Task: estimate the r2SCAN result for LiBaI₂Br (#63).
Answer: density 4.31 g cm⁻³ and crystal binding energy relative to isolated atoms 3.39 eV per atom

Q: What does r2SCAN give for BaBOF3 (P21)?
A: The density is 4.76 g cm⁻³, the formation energy ΔE_cp relative to the most competing phases is -22 meV/atom and the crystal binding energy relative to isolated atoms is 5.85 eV per atom.

Task: estimate the r²SCAN+rVV10 result for NaInTe₂ (#122).
Answer: density 4.39 g cm⁻³, formation energy ΔE_cp relative to the most competing phases 23 meV/atom and crystal binding energy relative to isolated atoms 2.90 eV per atom

Q: What does r2SCAN give for T′-phase La₂CuO₄?
A: The density is 6.69 g cm⁻³, the formation energy ΔE_cp relative to the most competing phases is -9 meV/atom and the crystal binding energy relative to isolated atoms is 6.18 eV per atom.
When La2CuO4 (Cmce) is measured, the density is 7.03 g/cm³ (single crystal, annealed in N2).